According to r²SCANh, Tl-2212 (Tl$_{2}$Ba$_{2}$CaCu$_{2}$O$_{8}$) has a formation energy per atom of -1.70 eV/atom.